DFT results

compound; symmetry; case; functional; remark; result
In-Ga-O in the amorphous phase (In:Ga at. ratio 3:1); -; "O atom (neighbours Ga at 1.87 Å (which has 4 O), Ga at 1.92 Å (4 O), In at 2.33 Å (6 O), In at 2.34 Å (5 O); 2.58 Å from the defect) at an O vacancy (charge +2; the missing O was bonded to 2 In and 2 Ga; nearest metals Ga at 2.2 Å, Ga at 2.3 Å, In at 2.3 Å, In at 2.4 Å and Ga at 3.6 Å)"; r²SCAN ΔSCF; "not checked against measurements; a learned potential made the glass; without the cell's charged background, about 0.2 eV higher per unit of positive charge"; core-level O 1s binding-energy shift (relative to its element's mean in the defect-free film) 0.92 eV
interstitial O in non-crystalline In-Zn oxide of metal ratio In:Zn = 1:2; -; at a site where it rests at charge 0 as a peroxide ion, with O bonded to Zn at 1.97 Å, Zn at 2.08 Å, and O bonded to In at 2.13 Å, In at 2.23 Å, Zn at 2.42 Å, Fermi level at the conduction band minimum, against ½O2; HSE; "a learned potential made the glass; not checked against measurements, and a related check on crystals missed; one site in one model; includes a lasting rearrangement of the glass"; formation energy (charge -2) 0.02 eV
the second intermediate in the aqueous cleavage of the W-O bond of WO2(OH)-OWO2OH (a cluster model of WO3) by H3PO4; -; "1 further explicit water, etchant at 1 mol/L, a path on which the metal first binds the new group; at this point: with the bond whole and a new group other than water on the metal"; ωB97M-V/SMD//B3LYP-D4; -; "W-O Wiberg bond order (bond to the leaving group) 0.81; intrinsic atomic orbital charge on the central W 2.05 e; intrinsic atomic orbital charge on the leaving O -0.78 e"
V_O near the orthorhombic HfO₂(100)/amorphous Al₂O₃ interface; -; 2.8 Å into the orthorhombic HfO2 from interface 2, at a site bonded to 4 Hf; HISS; "one site in one model; a nearby site is lower; a lower state of another sort isn't counted; the same calculation in HSE06 missed its lab check"; effective correlation energy U (charge +1) -0.06 eV
bare (110) facet of InP; -; "etch step *PH2 + *PH → *P + PH3(g) (PH3 forming from PH2 and a neighbouring PH; once the site has reacted with 3 HBr), 1.47 nm² cell"; rev-vdW-DF2//r²SCAN+rVV10; "not checked against measurements; a higher saddle may lie on the way; the initial surface may have a lower form; the reference surface relaxed to a lower form; the saddle covers only a later part of the step"; activation barrier 0.83 eV
RuAl; Pm-3m; cleavage through a sheet of Si on Ru sites in the (110) plane, 1.99 Si per nm² or 1 per 4 primitive cells of the plane, neutral cell, cut between atomic planes 2.11 Å apart, with Ru and Al outermost on both sides; r²SCAN; "not checked against measurements; r2SCAN probably overstates the clean faces' magnetism"; "change in the rigid work of separation per Si atom (from the pure crystal's) -1.13 eV; peak traction (in rigid separation) 32.9 GPa; relative change in the peak traction (from the pure crystal's) -6.9 %"
rutile TiO2; P42/mnm; Al on Ti's site next to interstitial H, charge -1, spin 1/2, about C1 symmetry, nucleus: Ti with 6 O at 1.87 to 2.05 Å, 2.89 Å from the atom with the most spin; PBEsol on HSE06 geometries; -; net spin on the atom (in its Voronoi cell) 0.101 electrons
zb-GaN:Be,Si with Be on 4.17% and Si on 4.17% of cation sites; -; stress-free, one quasi-random Ga44Be2Si2N48 cell; HSE06 on r²SCAN+rVV10 geometries; not checked against measurements; energy relative to the wurtzite phase 22.5 meV per formula unit
a regular Si atom (as a self-trapping site) near the interface of HfO2/nitrided SiO2 on Si(001); -; 2.3 Å into the amorphous SiO2 from interface 1, the upper (001) face of Si against SiO2, at a site bonded to 4 O; r²SCAN; "one site in one model; shallow levels aren't counted"; stable charge across the gap of Si 0.00 e
a-Al₂O₃-coated a-InGaZn₄O₇; -; "O atom (bonded to 1 H at 0.97 Å, 3 Zn at 2.07 to 2.27 Å and 1 In at 2.39 Å; bonded to the added H; 7.0 Å into the amorphous InGaZn4O7 from the interface) at N on O's site with added H (charge +5; spin moment 1 μB; 6.7 Å into the amorphous InGaZn4O7 from the interface) in a stack"; PBEsol ΔSCF on HSE06 geometries; "atoms' shifts narrowly missed their lab check; one small model of the interface; includes a wider rearrangement of the stack; an unsure alignment; atoms move off their sites"; "initial-state part of the O 1s shift (relative to the mean line inside the amorphous InGaZn4O7 without the defect) 1.23 eV; final-state (screening) part of the O 1s shift (relative to the mean line inside the amorphous InGaZn4O7 without the defect) 0.63 eV"
freestanding (0001)-oriented film of wurtzite GaN (P63mc, 6 cation layers thick); -; 2×2 cell, with 1 × (OH⁻ added on the positive face and H⁺ added on the negative face) per 35 Å² cell; r²SCAN+rVV10; "not checked against measurements; without spin, though a triplet is lower in r2SCAN+rVV10; includes the effect of the field from its faces' net charge; it may have no barrier to the lower form; only metastable"; "excess stress per face along the cell's 6.37 Å edge (positive if tensile) -1.77 N/m; excess stress per face perpendicular to the cell's 6.37 Å edge (positive if tensile) -1.30 N/m; magnitude of the shear excess stress per face along the cell's 6.37 Å edge 0.41 N/m"
surface-hydroxylated α-Al₂O₃(0001) with bridge-bonded OH at an areal density of 15.3 nm⁻²; -; band of the O-H stretch of weakly hydrogen-bonded OH bonded to two Al and Mo (one mode per cell) at the reacting site before the step O-H* + (O)2MoF4* → (O)3MoF3* + HF (earlier: MoF6 binds at O-H and loses F as HF, then the grafted group loses F as HF to another O-H), 1.4 nm² cell; rev-vdW-DF2; such values missed their lab check in r2SCAN+rVV10; harmonic wavenumber 3630 cm-1
unpassivated GaAs(110) surface; -; "etch step *Ga + *AsH2 + HF(g) → *Ga-F + AsH3(g) (HF turning AsH2 into AsH3; once the site has reacted with 2 HF), 1.35 nm² cell"; r²SCAN+rVV10; -; length of the new Ga-F bond in the product 1.81 Å
cubic Y₂O₃; -; Sb substitutional on Y, charge +1, spin 1/2, on the Y site with 6 O at a mean 2.28 Å, about C3 symmetry, nucleus: Y with 6 O at 2.27 to 2.31 Å, 5.3 Å from the atom with the most spin, mean of 3 alike; PBEsol on HSE06 geometries; this charge is never the stable one; net spin on the atom (in its Voronoi cell) 0.001 electrons
fully H-passivated, C-terminated 4H-SiC(000-1), one H per top C; -; recoil ejection of Si from the surface, kick along the outward normal to the Si atom, which has 4 Si-C bonds to the surface and lies 1.70 Å below the highest atom, 0.98 nm² cell at 0 K, one trajectory after a recoil of 17.81 eV; r²SCAN molecular dynamics; -; "gain in potential energy (at 54.55 fs) 15.03 eV; gain in potential energy (at 78.99 fs) 14.85 eV; gain in potential energy (at 111.68 fs) 14.81 eV"
Pmc2₁ MgZnO₂ with an In-for-Zn substitution level of 3.12% (6.6×10²⁰ cm⁻³); -; ordered alloy, periodic array of neutral dopants, at the undoped r2SCAN lattice, no spin-orbit coupling; TASK on r²SCAN geometries; not checked against measurements; "shift on doping of the lowest level into which the valence band edge splits -0.060 eV; spectral weight of the lowest level into which the valence band edge splits 33 %; shift on doping of the second-lowest level into which the valence band edge splits 0.009 eV; spectral weight of the second-lowest level into which the valence band edge splits 62 %"
cubic Cu; Fm-3m, #225; foreign Ge atom on the (100) crystal face, unreconstructed, with the step along [011], on the vicinal (9 -1 1) surface with terraces 11.4 Å wide, one Ge per 7.6 Å of step, with Ge attached to the step as an adatom; GGA-PBEsol; -; "height above the unrelaxed step edge -0.12 Å; offset from the unrelaxed step edge towards the lower terrace 2.47 Å; shortest Ge-Cu distance 2.43 Å"
RhSi; Pnma; Ca migration by the vacancy mechanism, on Si's site, paired with a vacancy of Si, axes b < a < c; RPBE on r²SCAN geometries; "not checked against measurements; the host rearranges differently round the pair and the lone vacancy"; solute-vacancy binding energy (positive if they attract) 1.18 eV
hydroxylated m-ZrO₂(001) surface at a bridging OH coverage of 7.5 nm⁻²; -; gain peak (mostly the Mo-O stretch of O bonded to Mo) in the infrared difference spectrum (after less before, reacting groups only, field normal to the surface, 20 cm-1 line width) of the step O-H* + MoO2Cl2 → O-MoO2Cl* + HCl, 1.1 nm² cell; r²SCAN+rVV10; "such values missed their lab check in r2SCAN+rVV10; the product may have lower forms"; harmonic wavenumber 996 cm-1
unmodified silver (111); -; ordered monolayer of the phosphonic acid C6H6F9O3P (R-PO(OH)2 → RPO3H* + ½ H2, R = 1H,1H,2H,2H-perfluorohexyl), 3.47 molecules per nm², 1 per cell; rev-vdW-DF2; "this kind of calculation missed its lab check; such tilts were far too large"; tilt of the tails from the surface normal 38 degrees
cubic Pd; Fm-3m, #225; He in an interstitial position, another low site, He next to 3 Pd, 1.42 Å from the nearest ideal Pd site; r²SCAN; run without spin, though r2SCAN would give the crystal moments; "Bader charge of He -0.06 e; Bader volume of He 3.6 Å³"
Re ad-cluster of 6 atoms on Pt(111); -; unreacted with the surface; r²SCAN+rVV10; "this method missed its lab check; the program warned about an electronic state"; energy of the heaped or upright form less the flat-lying form 0.22 eV
polar orthorhombic (Pca21) Hf₀.₅Zr₀.₅O₂ with Ga on 3.12% of the cation sites and P on 3.12% of the cation sites; -; stress-free, one quasi-random Hf15Zr15GaPO64 cell, uniform polarization reversal with the polar and spacer layers swapping roles; GGA-PBEsol; not checked against measurements; "energy of the reversed state relative to the start, with the dopants left in place -8.7 meV per formula unit; spontaneous polarization (half the charge switched along c) 45.2 μC/cm²"
2H-AlN; -; pair made of a S substitutional on N and a N-site vacancy, in its lowest form at each charge; r²SCAN; not checked against measurements; "transition level above valence band (+1/0) 3.57 eV; pressure coefficient of the transition level's height above the valence band (+1/0) 7 meV/GPa; pressure coefficient of the transition level's depth below the conduction band (+1/0) 35 meV/GPa"
a-In–Ga–Zn–O with cation ratio In:Ga:Zn = 1:4:1; -; "O atom (bonded to 2 In, 1 Ga and 1 Zn; 3.45 Å from the defect) at an O vacancy (charge 0; the missing O was bonded to 2 Ga and 1 Zn; nearest metals Ga at 1.5 Å, Ga at 1.6 Å, Zn at 2.2 Å, Zn at 3.6 Å and Zn at 3.6 Å)"; r²SCAN; "not checked against measurements; a learned potential made the glass; with the core hole its sign may differ"; "initial-state O 1s binding-energy shift (relative to its element's mean in the defect-free film) -0.40 eV; initial-state O 1s binding-energy shift (relative to the same atom without the defect) 0.11 eV"
Al2SbAs; P-4m2; interstitial Ru, an ordered alloy; r²SCAN+rVV10; -; "distance from the Ru atom to its nearest neighbour, Al (charge +2) 2.68 Å; distance from the Ru atom to its nearest neighbour, Al (charge +1) 2.62 Å; distance from the Ru atom to its nearest neighbour, Al (charge 0) 2.62 Å"
Al(CH₃)₃I(ads) → Al(CH₃)₂I(ads) + CH₃(ads) on Al/Cu-terminated θ CuAl₂(101); -; -; harmonic transition-state theory on RPBE//rev-vdW-DF2; an adsorbate has partly split; log10 of the backward rate constant in s⁻¹ (300 °C, per site at unit coverages) 3.4
hydroxylated monoclinic HfO₂(-111) surface (2.3 terminal OH/nm², 2.3 bridging OH/nm²); -; "Ga atom (in C4H12GaN2; bonded to 2 N, and to 2 O of the surface) of the adsorbed product of the step O-H* + Ga(NMe2)3 → O-Ga(NMe2)2* + HNMe2, coverage 0.76 per nm²"; HSE06 ΔSCF on r²SCAN+rVV10 geometries; "its lab check passed, but had no case like this; its calibration, in a metal, may not carry over; the product may have lower forms"; core-level Ga 2p3/2 binding energy (from the vacuum level of the adsorbate-free surface, calibrated to one measured line) 1122.35 eV
F-containing O vacancy near the Al₂O₃ interface with the 4H-SiC(0001) face; -; 0.8 Å into the amorphous Al2O3 from interface 1, the Si face, (0001), of 4H-SiC against Al2O3; HSE; one site in one model; "net spin moment (charge state 0) 1 μB; length of the F atom's shortest bond, to Si (charge state 0) 1.637 Å; intrinsic atomic orbital (IAO) charge of the F atom (charge state 0) -0.49 e; largest Hirshfeld spin of one atom, on Al (charge state 0) 0.46 μB"
otherwise clean Si(001)-2×1; -; reaction F* + H* → HF(g) (recombinative desorption) at facing atoms of two dimer rows (Si-F and Si-H), 2.36 nm² cell; rev-vdW-DF2//r²SCAN+rVV10; "not checked against measurements; a state with two lone dangling bonds may have a lower, spin-polarized form"; "reaction energy (to the separated products) 2.42 eV; reaction energy (to the adsorbed products, before desorption) 2.09 eV; desorption energy of the gaseous product 0.33 eV"
Ga-V co-doped m-ZrO₂ (P21/c), 3.12 cat% Ga and 3.12 cat% V; -; stress-free, one quasi-random Zr30GaVO64 cell; r²SCAN+rVV10; -; "effective coordination number of Ga 5.6; mean bond length of Ga 2.012 Å; effective coordination number of Zr 6.6; mean bond length of Zr 2.135 Å; effective coordination number of V 4.3; mean bond length of V 1.818 Å"
metal-ferroelectric-metal stack of (001)-oriented P4mm BaTiO₃ and Pt(001) electrodes at zero bias; -; 17 cation planes thick, ending in BaO, fcc Pt strained to fit the film, abrupt single-domain model, with Sr in place of all the outermost cations at its top interface, at the top electrode; PBEsol with a finer k-mesh on r²SCAN+rVV10 geometries; "the same calculation in r2SCAN+rVV10 missed its lab check; includes any change in the interface's bonding"; change in the electron barrier on polarization switching (pointing away from the electrode minus toward it) 0.27 eV